{"compound": "HgAl2Te4", "space_group": "I-4", "method": "HSEsol", "static dielectric constant κ": 11}
{"compound": "LiHoMgWN4", "space_group": "I-4", "method": "r²SCAN", "static dielectric constant κ": 11}